First-principles data

| Formula | Space group | System | Method | Remark | Result |
|---|---|---|---|---|---|
| non-crystalline Ga-Zn oxide of metal composition Ga:Zn = 1:1 | - | Ga atom (bonded to 6 O; to 5 O without the defect; 3.91 Å from the defect) at an O vacancy (charge +2; the missing O was bonded to 4 Zn; nearest metals Zn at 2.3 Å, Zn at 2.5 Å, Zn at 2.7 Å, Zn at 2.7 Å and Ga at 3.3 Å) | r²SCAN | such values missed their lab check; a learned potential made the glass | ⁷¹Ga QCC (C_Q) -26.9 MHz; quadrupolar asymmetry parameter η$_Q$ 0.25 |
| amorphous HfO2 with 6.7 OH per nm² | - | reaction O-ZrCl3* + H2O → O-ZrCl2(OH)* + HCl (co-reactant's ligand exchange; following O-H* + ZrCl4 → O-ZrCl3* + HCl; the grafted Zr is bonded to one O and one OH of the surface), 1.19 nm² cell | transition-state theory on rev-vdW-DF2//r²SCAN+rVV10 | r2SCAN+rVV10 missed its lab check on barriers; a higher saddle may lie on the way; one patch of a glass that a learned potential made; the barrier may be largely the molecule's release from another site; the products lie above the transition state; the saddle may be that of another motion | log10 of the number of barrier crossings per second per free site from the gas at 1 Torr and 200 °C 3.5; log10 of the number of barrier crossings per second per free site from the gas at 1 Torr and 300 °C 3.7; log10 of the number of barrier crossings per second per free site from the gas at 1 Torr and 400 °C 3.9; base-10 log of the elementary-step rate constant, in s⁻¹, from the adsorbed initial state at 100 °C 2.1; base-10 log of the elementary-step rate constant, in s⁻¹, from the adsorbed initial state at 200 °C 5.0; base-10 log of the elementary-step rate constant, in s⁻¹, from the adsorbed initial state at 300 °C 6.9 |
| the aqueous oxidation of the Si-Ge bond of SiH2-Ge on an edge of a ten-atom cage cut from silicon and capped with H, as on a (100) face, with Si elsewhere (a cluster model of SiGe) by peracetic acid | - | 3 further explicit waters, etchant at 1 mol/L, one-step oxidation | r²SCAN-D4/SMD//B3LYP-D4 | this method missed its lab check; a structure keeps a stray imaginary mode | Gibbs energy of the transition state relative to the separated reactants (Ge-O forms, Si-O forms, Si-Ge breaks, O-O breaks and H transfer, 25 °C) 73.9 kJ/mol |
| RuCp2 adsorbed on α-cristobalite SiO2(101) with 4.9 Cl per nm² | - | coverage 0.61 × 10¹⁴ cm⁻², molecular state | r²SCAN+rVV10 | - | minimum non-bonding separation of adsorbate C from surface Cl 3.40 Å |
| O interstitial in amorphous In-Ga-Zn-O (In:Ga:Zn = 3:1:1) | - | mean value over the sites | DD-PBE0 + transition-state theory with r²SCAN prefactors | a learned potential made the glass; not checked against measurements; it may sooner change its charge at most sites; a lower hop is often missed | log10 ν for the lowest-barrier move of the extra oxide ion, ν in s⁻¹, q = -2, at 100 °C 0.7; log10 ν for the lowest-barrier move of the extra oxide ion, ν in s⁻¹, q = -2, at 250 °C 4.2; log10 ν for the lowest-barrier move of the extra oxide ion, ν in s⁻¹, q = -2, at 400 °C 6.2 |
| monocation [Mg(C$_3$H$_3$O$_4$)(H$_2$O)$_4$]⁺ in water solution | - | octahedral, singlet, ligand bound by 2 carboxyl O, protonated at carboxyl O; ligand, in any protonation state: malonate | ωB97M-V/SMD//B3LYP-D4 with 12 explicit outer waters | - | total IAO charge on the outer water molecules 0.39 e |
| clean Ir(100) surface after uptake of 13.6 N atoms/nm² | - | lateral cell area of 1.18 nm² | rev-vdW-DF2//r²SCAN+rVV10 | a rebuilt layer, which a real surface needn't reach; r2SCAN+rVV10 missed its lab check on level shifts | WF 5.71 eV; work function change upon surface modification -0.10 eV |
| H in place of one N atom 4.8 Å below the N-terminated ε-TaN(10-11) surface | - | - | rev-vdW-DF2 | this method missed its lab check on pure metals | substitution energy (H taken from gaseous ½ H2, N returned to gaseous NH3 minus 3/2 H2) 3.00 eV |
| transition-state structure for vapor-phase formation of Si(OH)(OCH$_3$)$_2$(CH$_2$CH$_2$CH$_3$) and Si(OCH$_3$)(OSiH$_3$)$_3$ from Si(OCH$_3$)$_3$(CH$_2$CH$_2$CH$_3$) and Si(OH)(OSiH$_3$)$_3$ | - | singlet path, step 1 of 2; second reactant: a molecular model of a lone silanol; surface modeled: silica | ωB97X-D3(BJ) | - | silicon–oxygen distance of the longer bond formed during the reaction 1.95 Å; Mayer bond order of the longer Si-O bond formed in the reaction 0.61 |
| the reaction MoF5* → MoF4* + F* on Si-terminated Mo3Si(110) precovered with 5.2 I per nm² | - | 1.35 nm² cell | rev-vdW-DF2 | - | breaking Mo-F bond distance at the TS 3.15 Å; magnitude of the imaginary vibrational wavenumber at the saddle point, slab kept rigid 75 1/cm; net Bader charge on the adsorbate in the activated complex -2.34 e; ZPE correction to E$_a$,fwd -0.02 eV |
| cubic carbon | Fd$\bar{3}$m, No. 227 | divacancy, net magnetization 1 μB (q = -1), 0 μB (q = -2) | HSE | the spin is unsure; may be a broken-symmetry spin state; such values missed their lab check | ΔE$_{rel}$ at q = -1, initial geometry q = -2 0.08 eV; electron–phonon coupling strength (Huang–Rhys factor) in charge state -1, from the geometry of charge state -2 1.1; energy of the effective phonon mode at charge -1, 1D configuration coordinate for the -1/-2 transition 79 meV; ΔE$_{rel}$ at q = -2, initial geometry q = -1 0.08 eV; electron–phonon coupling strength (Huang–Rhys factor) in charge state -2, from the geometry of charge state -1 1.0; energy of the effective phonon mode at charge -2, 1D configuration coordinate for the -1/-2 transition 77 meV |
| hydroxylated α-Al$_2$O$_3$(0001) (15.3 bridging OH/nm²) | - | C atom (in a molecule with no bond to the surface; bonded to 2 H, N and C; one of 8 alike) of intact adsorbed Hf(NEt2)4, θ = 0.73 nm⁻² | r²SCAN ΔSCF on r²SCAN+rVV10 geometries | its lab check passed, but had no case like this | C 1s binding energy (referenced to the vacuum level of the adsorbate-free surface, calibrated to one measured line) 289.93 eV |
| β-Si$_3$N$_4$(0001) with NH$_2$ and NH coverages of 6.0 and 6.0 nm⁻² | - | band of the N-H stretch of weakly hydrogen-bonded NH bonded to two Si (3 modes per cell) at the reacting site before the step N-H* + HfI4 → N-HfI3* + HI, lateral cell size 1.5 nm² | GGA-PBEsol | not checked against measurements | IR band intensity per simulation cell (electric field along the surface normal) 56 km/mol |
| bare TiN(100) | - | one impact of a neutral 25 eV Ar atom, incident along the normal, aimed at a point 0.1 Å from the middle of the widest gap between the top atoms, on a line that passes 1.40 Å from N at the top and 1.58 Å from N at the top, slab at 0 K | PBEsol molecular dynamics | not checked against measurements; one trajectory, not a mean | largest depth attained by Ar along the inward normal from the uppermost host atom (negative above it) -0.36 Å; largest recoil energy over all atoms of the slab 4.15 eV |
| the gas-phase dissociative ionization e⁻ + Co(CO)(NO)(py) → Co(CO)(py)⁺ + NO + 2 e⁻ | - | py: pyridine | B2GP-PLYP-D3(BJ)//ωB97X-D3(BJ) | not checked against measurements; the double hybrid and the other functionals disagree | thermochemical reaction threshold ΔE(0 K) 6.33 eV |
| SiO$_2$ on the {0001} faces of 4H-SiC | - | interstitial C (charge 0; spin moment 2 μB; 6.8 Å into the 4H-SiC from the interface at the Si face (0001) of 4H-SiC; nearest its centre are C at 0.0 Å, C at 1.4 Å and Si at 1.8 Å) in a stack | PBEsol on HSE06 geometries | atoms' shifts narrowly missed their lab check; one small model of the interface | initial-state Si 2p BE with the defect minus that without it, for one atom 3.1 Å from the defect center 0.04 eV; change in C 1s binding energy on introducing the defect (initial-state model, 3-atom average at 3.1 Å from the defect centre) 0.19 eV; initial-state C 1s BE with the defect minus that without it, for one atom 3.2 Å from the defect center 0.18 eV; initial-state Si 2p BE with the defect minus that without it, for one atom 3.4 Å from the defect center 0.07 eV |